Formula & Symmetry & System & Method & Remark & Result \\
\hline
pentlandite Co8FeS8 & - & neutral antisite cobalt on the sulfur sublattice (Co_S) (5-fold site), cell size N_atoms = 34 & DFT (PBEsol) & - & average outward breathing displacement of the defect's nearest neighbours 0.044 Å; displacement d_max of the most displaced host atom 0.116 Å \\
Sr5S4Se & C2/m & substitutional arsenic impurity at the sulfur site (As_S) (site 2 of 2), 1/12 substitution & DFT-LDA & - & net μ_spin per cell 0.998 μB; largest atomic spin magnetic moment 0.290 μB \\
Hf4TaC3N2 & Cm & - & r2SCAN+D3(BJ)-ATM & - & N(E) within ~0.4 eV of EF 0.233 states/eV per atom \\
MnBa3Sb2O9 & P-3m1 & substitutional bismuth impurity at the antimony site (Bi_Sb), 1/4 substitution & r2SCAN meta-GGA & - & unit cell dimension a 5.837 Å; c-axis length 7.220 Å; average distance from the dopant site to its 6 nearest neighbors 2.269 Å; per-atom volume change ΔV/V0 1.959 % \\
Li2SeI6 & R-3 & sheet, 1 layer & r2SCAN+D3(BJ) & - & ionisation energy 6.61 eV \\
Pt6ZnMg3Si2 & R3m & - & DFT (PBEsol) & doubtful: the cell and its end members may not have kept one structure & excess enthalpy over a mechanical mixture of R-3m Mg2Pt3Si and R-3m Zn2Pt3Si -7.498 meV per atom \\
Nb2Fe & I4/mmm & (100) surface, 6.2 Å film & DFT (PBEsol) & - & calculated E_gap 0.00 eV \\
Sn2BaO3 & Pca21 & substitutional arsenic impurity at the oxygen site (As_O) (site 2 of 3), 1/12 substitution & rMS-RPBEl & - & calculated largest gap near EF 0.843 eV; calculated energy separation between the highest filled and lowest empty states 0.000 eV \\